{"formula": "CaIr₂Ga₅", "sg": "Immm", "xc": "r2SCAN meta-GGA", "field gradient Vzz (Ir) [×10²¹ V/m²]": 17.5, "field gradient's asymmetry (Ir)": 0.82}